DFT results

Zr2VN3 in P-3m1, neutral Zr_V defect, 24-atom cell, from the pure elements; PBEsol (remark: doubtful); E_f -1.40 eV